| Formula | Symmetry | Case | Theory | Remark | Result | experimental value |
|---|---|---|---|---|---|---|
| Ac₄AsS₃ | R3̄m | - | r2SCAN, from the optical spectrum | - | Drude plasma energy ħω_p 4.51 eV | - |
| calcium palladium selenide CaPd₃Se₄ | Pm3̄n | - | r2SCAN | - | magnetic moment 0.00 μB/atom | - |
| HfGeBr₄Cl₂ | P1 | - | r2SCAN | - | atomic volume 32.5 Å³ per atom | - |
| SbAsSe3 | P3m1 | - | r2SCAN+rVV10 | - | computed bandgap 0.56 eV | - |
| LiCuAsP₃ | P1̄ | temperature: 600, bands: hse06, carriers: holes, doping: 19 | strained cells' stresses (r2SCAN+rVV10) | - | longitudinal elastic modulus (AMSET input) 117 GPa | - |
| intermetallic Sm₃Au₃Bi₄ | I4̄3d | - | r2SCAN | - | enthalpy of formation -0.82 eV per atom | - |
| copper gold tantalum selenide Cu₃Au₃Ta₂Se₈ | R3m | - | AMSET without the carriers' screening of phonons (r2SCAN's bands fitted to HSE06's, with spin-orbit coupling) | - | μ_h (AMSET, 600 K) 5 cm²/Vs; peak thermoelectric power factor (PF) for holes calculated with AMSET at 600 K 7.6 μW/(cm K²); thermoelectric power from AMSET for 10¹⁹ holes/cm³ at 600 K 536 μV/K; maximum p-type thermoelectric figure of merit at 600 K (assumed κ_L) 0.39; AMSET hole mobility along the second-best axis at 600 K 6 cm²/Vs; inverse hole lifetime due to polar phonons in the impurity-free crystal at 600 K 127.6 per ps | - |
| Mg5Sn3(CN2)2N6 | R-3m | - | HSE06 | - | computed minimum vertical gap between the valence and conduction bands 3.60 eV | - |
| LaCu2O4 | C2/c | - | Boltzmann equation in the hybrid HSE06 | without scattering by spins, k-mesh untested | lattice thermal conductivity anisotropy ratio κ_max/κ_min at 300 K (BTE, HSE06) 1.34; smallest eigenvalue of κ_lat (HSE06, phonon BTE, T = 300 K) 10.03 W/(m K); orientation-averaged phonon thermal conductivity at 300 K calculated with the HSE06 hybrid functional 11.4 W/(m K) | - |
| LaWB4 | Pbam | (100) surface | PBEsol | - | surface energy per unit area 2.39 J/m² | - |
| CaCu2Si2 | I4/mmm | - | r2SCAN+rVV10 | - | enthalpy of formation -0.44 eV per atom | - |
| bismuth manganese titanium oxide BiMnTiO₅ | Pbam | temperature: 300 | HSE06 | without scattering by spins | BTE-calculated κ_latt in the direction of easiest heat flow at 300 K (DFT-HSE06) 2.76 W/(m K); directionally averaged lattice thermal conductivity κ_L of the isotopically pure crystal at 300 K from the HSE06 phonon BTE 2.19 W/(m K); a-axis lattice thermal conductivity at 300 K (BTE, HSE06) 1.76 W/(m K); lattice thermal conductivity along the b axis at 300 K from the Boltzmann transport equation with HSE06 2.00 W/(m K); lattice thermal conductivity along the c axis at 300 K (BTE, HSE06) 2.76 W/(m K) | - |
| NbNS(0001) | R3̄m | - | r2SCAN | - | ionization potential (IP) 6.67 eV | - |
| Cd₂AsBr | Pmc2₁ | - | r2SCAN+rVV10 | - | magnetic moment 0.00 μB/atom | - |
| LaTiSbO6 | P312 | - | r2SCAN+U | - | enthalpy of formation -2.90 eV per atom | - |
| barium strontium titanium oxide BaSr₂TiO₅ | P4/ncc | - | r2SCAN | - | enthalpy of formation -3.22 eV per atom | - |
| cesium rubidium bismuth telluride Cs₂RbBiTe₃ | P2₁3 | - | r2SCAN+rVV10 | - | enthalpy of formation -0.98 eV per atom | - |
| thorium neptunium oxide Th₂NpO₆ | P3̄m1 | - | r2SCAN+U | the magnetic order is undecided | largest atomic magnetic moment 2.68 Bohr magnetons; saturation magnetization 0.27 T; energy of the lowest non-ferromagnetic order relative to the ferromagnetic state 0.0 meV per magnetic atom | - |
| copper hafnium oxide Cu₃HfO₄ | C2/m | - | r2SCAN | - | G-modulus 29 GPa; elastic modulus 80 GPa | - |
| cesium hafnium antimonide CsHf₃Sb₅ | P6/mmm | (0001)-oriented surface | r2SCAN | - | E_vac − E_F 3.15 eV | - |
| zeta-V₂O₅ | C2/m | temperature: 300 | HSE06 | - | BTE-calculated κ_latt in the direction of easiest heat flow at 300 K (DFT-HSE06) 6.38 W/(m K); directionally averaged lattice thermal conductivity κ_L of the isotopically pure crystal at 300 K from the HSE06 phonon BTE 4.01 W/(m K); 4ph share of the total scattering rate of heat-carrying phonons at 300 K (HSE06 phonon BTE) 15.1 %; HSE06 BTE mean free path Λ_50 at 50% thermal conductivity accumulation at 300 K 23.1 nm; a-axis lattice thermal conductivity at 300 K (BTE, HSE06) 2.47 W/(m K); lattice thermal conductivity along the b axis at 300 K from the Boltzmann transport equation with HSE06 6.38 W/(m K) | V2O5 (Pmmn): thermal conductivity 4.4 W/(m K) (298 K) |
| α-MgH₂ | - | - | HSE06 | - | computed bandgap 4.84 eV | - |
| Cu₂HgGeTeS₃ | Cm | - | r2SCAN+rVV10 | - | density 6.00 g/cm3; formation energy ΔE_cp relative to the most competing phases 69 meV/atom; energy of cohesion 3.39 eV per atom | - |
| lithium hydride Li₂H | Pbcn | - | r2SCAN+rVV10 | - | magnetic moment 0.00 μB/atom | - |